r²SCAN predicts that an In atom (bonded to 6 O; 2.97 Å from the defect) at an O vacancy holding two H (charge +2; as one H on metal and a hydroxyl; the missing O was bonded to 3 In; nearest metals In at 1.9 Å, In at 2.2 Å, In at 2.7 Å, In at 3.1 Å and In at 3.3 Å) in a-In-Zn-O (cation ratio In:Zn = 5:1) (remark: not checked against measurements; a learned potential made the glass; without the cell's charged background, about 0.2 eV higher per unit of positive charge; with the core hole its sign may differ) has an initial-state In 1s core-level binding energy shift relative to the In average in the defect-free film of -0.01 eV and an initial-state ΔBE(In 1s) vs. the same atom without the defect of 0.19 eV.
r²SCAN predicts that an In atom (bonded to 6 O; 2.57 Å from the defect) at interstitial H (charge +1; as a hydroxyl; nearest metals Zn at 2.3 Å, Zn at 2.4 Å, Zn at 2.5 Å, In at 2.6 Å and Zn at 2.7 Å) in a-In-Zn-O (cation ratio In:Zn = 1:2) (remark: not checked against measurements; a learned potential made the glass; includes a lasting rearrangement of the glass; without the cell's charged background, about 0.2 eV higher per unit of positive charge; with the core hole its sign may differ) has an initial-state In 1s core-level binding energy shift relative to the In average in the defect-free film of -0.02 eV and an initial-state ΔBE(In 1s) vs. the same atom without the defect of -0.04 eV.
r²SCAN gives an In atom (bonded to 5 O; 2.86 Å from the defect) at an O vacancy (charge +2; the missing O was bonded to 3 In and 1 Zn; nearest metals Zn at 2.4 Å, In at 2.4 Å, In at 2.5 Å, In at 2.7 Å and In at 2.9 Å) in amorphous In-Ga-Zn oxide (In:Ga:Zn = 1:3:6) (remark: not checked against measurements; a learned potential made the glass; includes a lasting rearrangement of the glass; without the cell's charged background, about 0.2 eV higher per unit of positive charge; with the core hole its sign may differ) an initial-state In 1s core-level binding energy shift relative to the In average in the defect-free film of -0.02 eV and an initial-state ΔBE(In 1s) vs. the same atom without the defect of 0.05 eV.
r²SCAN predicts that an In atom (bonded to 5 O; 3.71 Å from the defect) at an O vacancy (charge +2; the missing O was bonded to 1 In and 2 Ga; nearest metals Ga at 2.1 Å, Ga at 2.2 Å, In at 2.3 Å, Ga at 3.2 Å and In at 3.5 Å) in amorphous In-Ga oxide (In:Ga = 2:1) (remark: not checked against measurements; a learned potential made the glass; without the cell's charged background, about 0.2 eV higher per unit of positive charge; with the core hole its sign may differ) has an initial-state In 1s core-level binding energy shift relative to the In average in the defect-free film of 0.47 eV and an initial-state ΔBE(In 1s) vs. the same atom without the defect of 0.09 eV.